First-principles data

Compound & Symmetry & Case & Theory & Result \\
\hline
wurtzite AlN & P6$_{3}$mc, no. 186 & pair made of N-site O and Al-site Zr (ON–ZrAl), charge -2 & r2SCAN meta-GGA & mean net Bader charge of 2 nitrogen atoms located 3.0 Å from the center of the defect (algebraically higher of 2 site types there) -2.29 e; average Bader charge of 2 Al atoms 3.1 Å from the defect center 2.41 e; Bader effective charge of an individual Al atom at a distance of 3.2 Å from the defect center 2.38 e; Bader effective charge of an individual N atom at a distance of 3.2 Å from the defect center -2.37 e; Bader effective charge of an individual N atom at a distance of 3.4 Å from the defect center -2.44 e; Bader effective charge of an individual N atom at a distance of 3.7 Å from the defect center -2.42 e \\
alpha-GaN & - & pair made of N-site P and a Ga vacancy (PN–VGa), charge -3, atom: N with 3 Ga at 1.84 to 1.85 Å, 2.2 Å from the defect & r2SCAN meta-GGA & ground-state q$_{Bader}$(N) -1.59 e; change in N Bader charge relative to the perfect crystal 0.02 e \\